Q: What does PBE give for tetragonal diplatinum silicide ((001) in-plane biaxial strain of -0.5%)?
A: The DOS near EF (about ±0.2 eV) is 0.241 states/eV per atom, the mean carrier speed at the Fermi energy is 10.84 10⁵ m/s, the energy relative to the unstrained structure is 0.762 meV atom⁻¹ and the mean biaxial stress (tension positive) is -1.653 GPa.